[r2SCAN+rVV10] triclinic C13H9Cl2NO3S (P-1, #2): calculated least direct gap = 3.77 eV